| compound | space group | system | experiment | theory | calculated band gap [eV] |
|---|---|---|---|---|---|
| Ge2ZrF8 | C2/m | free-standing 2D crystal, 1 ML | - | HSE06 hybrid DFT | 5.98 |
| Ga4Mn3 | R-3m | (10-11) surface plane, 3.5 Å thick film | - | HSE06 hybrid DFT | 0.00 |
| Hf4C3N | - | (110) film, about 11 Å thick ({100} on the underlying cubic axes), with Ge for the outermost C | - | DFT (PBEsol) | 0.00 |
| CuPtSrAs2 | P4/nmm | (100) surface plane, 8.7 Å thick film | - | N12 | 0.00 |
| AlZr3Se | Cmcm | - | - | HSE12s | 0.00 |
| Y4TaN5 | I4 | (110) surface, 5.3 Å film | - | HSE06 hybrid DFT | 0.00 |
| CsNa2Bi | Fm-3m | (110) surface, 11.5 Å film | - | HSE06 hybrid DFT | 0.45 |
| Ru7Ta6 | R-3m | (10-11) surface plane, 13.1 Å thick film | - | HISS | 0.00 |
| NaKTeBr6 | P312 | - | - | HSE06 hybrid DFT | 3.29 |
| Al3CuNi4 | P4/mmm | (110) surface plane, 10.2 Å thick film | - | mBEEF | 0.00 |
| γ-TeO2 | P212121 | (100) surface, 4.3 Å film | bulk TeO2 (α, P41212): optical gap 3.75 eV | SG4 | 3.46 |
| MgCo4Ga3 | R-3m | (11-20) surface, 4.0 Å film | - | HSE06 hybrid DFT | 0.00 |